Simulation summary

| Compound | Space group | Case | Functional | Remark | Result |
|---|---|---|---|---|---|
| OH-terminated amorphous HfO2 (6.7 OH nm⁻²) | - | reaction OH* + PhPO3H2 → C6H6O3P* + H2O (PhPO3H2 = phenylphosphonic acid), 1.19 nm² of surface per supercell | r²SCAN+rVV10 | one patch of a glass that a learned potential made; other bonds change too | d_Hf-O (new bond, product state) 2.29 Å |
| asymmetric 54.0° grain boundary (-2 -11 8)/(-4 -1 2) (Σ63) in fcc Cu | - | - | r²SCAN | - | largest Voronoi-vertex distance to the nearest nucleus 2.04 Å |
| the reactant complex of the gas-phase reaction Al(CH3CH(CH3)O)(CH3)2 + HOSiH2OSiH2OH → Al(OSiH2OSiH2OH)(CH3)2 + CH3CH(CH3)OH | - | singlet; path: proton relay through the neighboring OH; second reactant: a molecular model of a pair of neighbouring silanols; surface modeled: silica | r²SCAN-D4//ωB97X-D3(BJ) | not checked against measurements | enthalpy change from the free reactants at 298 K -116.2 kJ mol⁻¹ |
| Si(100)-2×1:H, with a single H on every dimer atom | - | reaction Ru(chd)(CO)3 → Ru(chd)(CO)2* + CO (Ru(chd)(CO)3 = tricarbonyl(1,3-cyclohexadiene)ruthenium), 1.18 nm² of surface per supercell | r²SCAN+rVV10 | this method missed its lab check on barriers | activation energy from the adsorbed state 1.52 eV; ETS − E(separated reactants) 1.04 eV |
| zinc-blende SiGe | F-43m | P on Ge's site next to a vacancy of Si, an ordered alloy, in its lowest form at each charge | DD-r²SCAN | the spin is unsure; not checked against measurements | (−/0) CTL above the VBM 0.42 eV; pressure derivative of the (0/-1) level position above the valence-band maximum -1 meV/GPa; d[EC − ε(0/-1)]/dP -16 meV/GPa |
| the reaction AlH3(N(CH3)3)* → AlH2(N(CH3)3)* + H* on Al/Ir-terminated IrAl(110) | - | - | harmonic transition-state theory on optB88-vdW//rev-vdW-DF2 | the same calculation in rev-vdW-DF2 missed its lab check on barriers; a bond is so stretched that an adsorbate may be little more than its pieces; it probably has a faster way to split | 300 °C reverse rate constant per site at unit coverages, log10(k/s⁻¹) 10.0 |
| AlBr2Cl_ads → AlBrCl_ads + Br_ads on aluminum-terminated Al3Ti(110) | - | - | r²SCAN+rVV10//rev-vdW-DF2 | the same calculation in rev-vdW-DF2 missed its lab check | intrinsic activation energy of the surface step, from the adsorbed reactant 0.15 eV; apparent activation barrier, referenced to the gas-phase reactant -2.08 eV |
| HfO2/SiO2/Si(110) | - | O atom (bonded to 2 Si at 1.62 Å with an angle of 126°; 2.5 Å from the defect's centre; 2.5 Å into the amorphous SiO2 from the Si/SiO2 interface at the channel's upper face) at an O vacancy (charge 0; 2.5 Å into the amorphous SiO2 from the Si/SiO2 interface at the channel's upper face) in a stack | PBEsol ΔSCF on HSE06 geometries | atoms' shifts narrowly missed their lab check; one small model of the interface | EB(O 1s) − mean EB(O 1s, interior of defect-free a-SiO2 on the upper channel face) -0.23 eV; initial-state part of the O 1s shift (relative to the mean line inside the amorphous SiO2 on the channel's upper face without the defect) -0.12 eV; final-state (screening) part of the O 1s shift (relative to the mean line inside the amorphous SiO2 on the channel's upper face without the defect) -0.11 eV |
| Cu-precovered (21.9 nm⁻²), Al-terminated θ-CuAl2(001) with adsorbed Al(CH3)2Cl | - | slab area 1.46 × 10⁻¹⁴ cm² per cell | rev-vdW-DF2 | this method missed its lab check on clean surfaces; the surface itself rearranges; the layer rearranges into a lower form than its reference; an adsorbed state may be short-lived; it may split as it lands; the layer has a lower arrangement that the search missed; the layer is metastable | adsorption energy, with more negative values meaning stronger binding -1.72 eV; ΔΔE_ads vs. clean surface (positive = weaker binding) -0.39 eV |
| solid YF3 | Pnma | etch reaction YF3(s) + 3 HCl(g) → YCl3(g) + 3 HF(g) | r²SCAN+rVV10 | - | energy change of the overall reaction per etched atom 4.93 eV |
| Σ19 (331)[1-10] symmetric tilt grain boundary in diamond-cubic Ge | - | - | r²SCAN | not checked against measurements | interfacial energy of the grain boundary 0.274 J/m²; interfacial excess volume per unit area 0.04 Å |
| encounter complex of PtCl2(CO)2 and (CH3)3CNH2 in the gas-phase protolysis yielding Pt((CH3)3CNH)Cl(CO)2 and HCl | - | 2S+1 = 1 | ωB97X-D3(BJ) | - | length of the Pt–Cl bond that is cleaved in the reaction 2.29 Å; Pt-Cl Mayer bond order (bond broken by the reaction) 0.80; length of the H–N bond that is cleaved in the reaction 1.02 Å; H-N Mayer bond order (bond broken by the reaction) 0.98; Pt-N bond distance (bond that forms during the reaction) 3.56 Å; Pt–N Mayer BO (bond made in the reaction) 0.00 |
| the aqueous cleavage of the Si-O bond of Si(OSiH3)2(OH)-OSiH3 (a cluster model of SiO2) by HF with H3PO4 | - | 3 further explicit waters, etchant at 1 mol/L, its parts already together, associative path | PBE0-D3(BJ)/SMD//B3LYP-D4 | this method missed its lab check; the change with temperature is unreliable | per-bond log10 TST rate (rate in s⁻¹) for 1 M preassociated etchant at T = 80 °C 1.2; per-bond log10 TST rate (rate in s⁻¹) for 1 M preassociated etchant at T = 160 °C 1.3 |
| Ce-doped antipolar orthorhombic Pbca Hf0.5Zr0.5O2 with 3.12% of the cation sites occupied by Ce | - | relaxed lattice parameters and positions (zero stress), one Zr16Hf15CeO64 SQS, no configurational averaging | PBEsol | - | shortest pseudocubic lattice parameter 5.022 Å; intermediate axis length of the pseudocubic unit cell 5.072 Å; largest of the three pseudocubic cell lengths 5.242 Å |
| indium gallium oxide (amorphous, 3 In per 1 Ga) | - | O atom (neighbours Ga at 1.86 Å (which has 4 O), Ga at 1.90 Å (4 O), In at 2.14 Å (6 O)), defect-free quenched configuration #1, spectral broadening 1 eV, measured ZnO peak used as the energy calibration standard | LAK with a full core hole on r²SCAN geometries | not checked against measurements; a learned potential made the glass | O K-edge σ_abs at peak 1 of 3 1.24 Mb; cross section at the 2nd of 3 maxima in the O K-edge NEXAFS 0.72 Mb; O K-edge XAS peak height (absolute cross section, 3rd of 3 peaks) 0.32 Mb |
| cubic GaP | F-43m | 1/2[1-10](111) slip, shuffle plane, 3% tension along the slip-plane normal, work done against that constant stress included | LDA on r²SCAN geometries | not checked against measurements | unstable stacking-fault energy, relaxed only along the normal 1419 mJ/m² |
| gaseous Al(C4H10NO)(tBu)2 (C4H10NO has SMILES CNCCC[O-]) | - | from the crystal with space group Pbcn, 8 formula units per primitive cell, hypothetical packing copied from the Ga analogue | rev-vdW-DF2 | - | dipole moment μ 5.45 D; average Al–O bond length 1.755 Å; average Al–C bond length 2.015 Å; average Al–N bond length 2.068 Å |
| surface reaction between N(CH3)2* and H2O* giving HN(CH3)2* and OH* on tungsten (110) | - | - | rev-vdW-DF2 | - | stretched O-H bond length in the TS geometry (bond breaking) 0.99 Å; r(N···H) of the newly forming bond in the transition structure 2.42 Å; ν‡ (magnitude of the imaginary frequency, fixed slab) 113 cm⁻¹; Bader charge on the adsorbate in the transition state (net) -0.49 e; ΔE_ZPE‡ for the forward reaction 0.00 eV |
| clean Mo(110) vs. amorphous HfO2 with 6.7 OH/nm² | - | initial uptake of Mo(C6H6)2 with no inhibitor, 10 Pa precursor partial pressure | transition-state theory on optB88-vdW//r²SCAN+rVV10 (no better than guessing on published processes) | r2SCAN+rVV10 missed its lab check on sticking probabilities; first steps on ideal surfaces, not a film's selectivity; one patch of a glass that a learned potential made; the limits are for a further step that takes 1 s or no time; this approach missed its lab check on selectivity; uptake on HfO2 is rough; uptake on Mo(110) may be too high | lower limit of log_10[R_uptake(Mo(110))/R_uptake(HfO2)] at 150 °C 0.0; log10(uptake rate on Mo(110) / uptake rate on HfO2) at 150 °C, upper limit 9.5 |
| formation of CH3CCHC(CH2)O* and O* from adsorbed CH3C(O)CHC(CH2)O on (010)-oriented ScSi with Sc/Si surface termination (Miller indices for c < a < b) | - | - | harmonic transition-state theory on RPBE//rev-vdW-DF2 | the program warned about an electronic state; the surface itself rearranges | log10(kf/s⁻¹) at 200 °C -4.9; log10(kf/s⁻¹) at 300 °C -1.9; log10(kf/s⁻¹) at 400 °C 0.2; 300 °C reverse rate constant per site at unit coverages, log10(k/s⁻¹) -1.4 |
| Mo | Im-3m | S migration by the interstitial mechanism | r²SCAN | not checked against measurements; the barrier differs much at the rougher settings that chose the path | classical energy barrier to three-dimensional migration (no ZPE) 0.26 eV; 3D migration energy barrier Em with zero-point correction 0.24 eV |
| V2AlC MAX phase | P63/mmc | - | r²SCAN + Boltzmann transport with electron-phonon scattering | this method missed its lab check | phonon-limited electrical resistivity along a at 295 K 13.9 uOhm cm; electron-phonon resistivity at 295 K along [001] 60.8 uOhm cm; phonon-limited ρ (295 K, from direction-averaged σ) 18.7 uOhm cm; electron mean free path λ at 295 K, from the ρλ product and the phonon-limited resistivity 5.94 nm |
| splitting of CH2C(CH2)CO* into co-products CH2CCH2* and CO* on the (10-11) face of ruthenium | - | - | rev-vdW-DF2 | this method missed its lab check | intrinsic activation energy of the surface step, from the adsorbed reactant 0.54 eV |
| reduced-density amorphous InGaZnO4 (ρ = 4.75 g cm⁻³) | - | Ga atom (bonded to 4 O; 3.70 Å from the defect) at an O vacancy (charge +2; the missing O was bonded to 1 In and 2 Zn; nearest metals In at 2.3 Å, Zn at 2.5 Å, Zn at 2.8 Å, Ga at 3.2 Å and Ga at 3.4 Å) | HSE06 on r²SCAN geometries | such values missed their lab check; a learned potential made the glass; the sign means little, as η is near 1 | nuclear quadrupole coupling constant C_Q of ⁷¹Ga 14.1 MHz |